{"compound": "Zn₂SeTe", "space_group": "No. 160", "system": "biaxial ε∥ = +1%, (0001) plane", "method": "PBEsol", "lowest zone-center optical phonon frequency (negative if imaginary) [1/cm]": 45.46}
{"compound": "In₃AlPSb₃", "space_group": "No. 38", "system": "with the lattice vectors of In₃AlAsSb₃", "method": "PBEsol", "lowest zone-center optical phonon frequency (negative if imaginary) [1/cm]": 36.12}
{"compound": "Au₄Se₄Br₃F", "space_group": "No. 1", "method": "PBEsol", "lowest zone-center optical phonon frequency (negative if imaginary) [1/cm]": 18.32}
{"compound": "CaSc₃", "space_group": "No. 187", "method": "AM05", "lowest zone-center optical phonon frequency (negative if imaginary) [1/cm]": 51.70}
{"compound": "Tl₂Pb₂S₃", "space_group": "No. 12", "system": "biaxial ε∥ = +1%, (001) plane", "method": "r2SCAN+rVV10", "lowest zone-center optical phonon frequency (negative if imaginary) [1/cm]": 37.21}
{"compound": "Mg2PbGeP4", "space_group": "I-4", "system": "on the lattice of Mg2PbGeAs4", "method": "r2SCAN", "lowest zone-center optical phonon frequency (negative if imaginary) [1/cm]": 88.14}
{"compound": "SrO₄Br₂", "space_group": "No. 68", "system": "with the lattice vectors of SrO₄Cl₂", "method": "r2SCAN+D3(BJ)", "lowest zone-center optical phonon frequency (negative if imaginary) [1/cm]": 74.87}
{"compound": "BeZnGe2As4", "space_group": "I-42m", "method": "PBEsol", "lowest zone-center optical phonon frequency (negative if imaginary) [1/cm]": 78.26, "lattice thermal conductivity (κxx + κyy + κzz)/3 at 300 K [W/(m·K)]": 26.71, "κph(300 K) perpendicular to the c axis [W/(m·K)]": 28.05, "c-axis lattice thermal conductivity at 300 K [W/(m·K)]": 24.01, "average κL at 300 K (isotopically pure) [W/(m·K)]": 27.96}
{"compound": "AsTe", "space_group": "No. 139", "method": "PET-OMat-S (machine-learned potential)", "lowest zone-center optical phonon frequency (negative if imaginary) [1/cm]": 60.71}
{"compound": "In₃PAsSb", "space_group": "No. 156", "method": "r2SCAN", "lowest zone-center optical phonon frequency (negative if imaginary) [1/cm]": 26.48}
{"compound": "ZrSn₂SSe₅", "space_group": "No. 156", "method": "r2SCAN+rVV10", "lowest zone-center optical phonon frequency (negative if imaginary) [1/cm]": 18.90}
{"compound": "Al₆P₃AsSb₂", "space_group": "No. 156", "method": "PBEsol", "lowest zone-center optical phonon frequency (negative if imaginary) [1/cm]": 35.53, "lattice thermal conductivity (κxx + κyy + κzz)/3 at 300 K [W/(m·K)]": 15.99, "κph(300 K) perpendicular to the c axis [W/(m·K)]": 20.90, "average κL at 300 K (isotopically pure) [W/(m·K)]": 16.05}